DFT results

Within rev-vdW-DF2, the dissociation of adsorbed C$_6$H$_6$ into adsorbed cyclo[CCHCHCHCHCH] and adsorbed H on Mo(110) is found to have a C-H distance in the transition state (breaking bond) of 1.68 Å, a magnitude of the transition state's imaginary frequency (rigid slab) of 1071 cm-1, a net Bader charge on the adsorbate in the transition state of -1.14 e and a zero-point correction to the forward barrier of -0.17 eV. the decomposition of surface-bound CH$_3$O to surface-bound HCHO and hydrogen adatom on Ru(10-15) was studied in rev-vdW-DF2, where its C-H distance in the transition state (breaking bond) equals 1.50 Å, its magnitude of the transition state's imaginary frequency (rigid slab) equals 845 cm-1, its net Bader charge on the adsorbate in the transition state equals -0.48 e and its zero-point correction to the forward barrier equals -0.19 eV. Within rev-vdW-DF2, the elementary step CH$_3$CH$_2$NHCH$_3$* → CH$_3$NHCH$_2$CH$_2$* + H* at the Ni/Si-terminated (111) surface of NiSi is found to have a C-H distance in the transition state (breaking bond) of 1.63 Å, a magnitude of the transition state's imaginary frequency (rigid slab) of 1060 cm-1, a net Bader charge on the adsorbate in the transition state of -0.30 e and a zero-point correction to the forward barrier of -0.15 eV. Within rev-vdW-DF2, the reaction Rh(acac)(cod)* → Rh(CH3C(O)CHC(CH2)O)(cod)* + H* on Rh(111) (acac: acetylacetonate, cod: 1,5-cyclooctadiene) is found to have a C-H distance in the transition state (breaking bond) of 1.40 Å, a magnitude of the transition state's imaginary frequency (rigid slab) of 693 cm-1, a net Bader charge on the adsorbate in the transition state of -0.28 e and a zero-point correction to the forward barrier of -0.15 eV.